First-principles data

DFT-r2SCAN run on GaAlBSbP2 (space group C2) finished: heat of formation = -0.13 eV atom⁻¹
revTPSS run on RhCu3 (space group Pmm2) (remark: doubtful: it includes the strain energy of another functional's geometry) finished: heat of formation = 0.07 eV atom⁻¹